Calculated properties

Crystal  System  Theory  Remark  Energy of the molecule beside the bond before it reacts (relative to the free gas and the empty glass) [eV]
hydrogenated amorphous silicon carbonitride (SiCN:H) with 39% H (modelled as Si36N22C28H54)  reaction Si-C + H2 → Si-H + H-C of one molecule with one Si-C bond, at one 1.92 Å bond picked as typical, with the attacked Si bonded to 2 N and 2 C, and the leaving C to 4 Si at angles of 98°, 106° and 108° to the bond  r²SCAN on r²SCAN+rVV10 geometries  not checked against measurements; the glass is a bond-switching model  -0.03
Si₂₇C₁₈O₄₅H₅₄ model of organosilicate glass (SiCOH) with a methyl-to-silicon ratio of 2:3  reaction Si-O + HF → Si-F + H-O of one molecule with one Si-O bond, one site picked for a low-lying TS, d(Si–O) = 1.64 Å, ∠Si–O–Si = 127°, attacked Si bound to 3 O + 1 C, leaving O to 2 Si  PBE0-D3(BJ) on r²SCAN+rVV10 geometries  not checked against measurements; the glass is a bond-switching model  -0.38